## a single Bi adatom on Mo(110)
DFT (PBEsol) results
remark: the same calculation in r2SCAN+rVV10 missed its lab check on barriers
adatom migration barrier for hopping in the most favorable direction: 0.501 eV